Calculated properties

thermal MoCl4/SiH4/H2 ALD process for MoSi2 on the Si-terminated (10-11) face of hexagonal MoSi2, doses: 10 Pa for 2 s then 100 Pa for 10 s then 100 Pa for 10 s, with 5 s purges by a mean-field microkinetic model on r2SCAN+rVV10//rev-vdW-DF2 (worse than guessing on published processes) (remark: this model missed its lab check; some by-products' volatility is assumed; saturation is unsure, as dense layers rebuild the surface; no growth of MoSi2; that may be false, as this functional puts deposition too far uphill) → net Mo growth per cycle (100 °C) 0.00 atoms/nm², net Si growth per cycle (100 °C) 0.00 atoms/nm²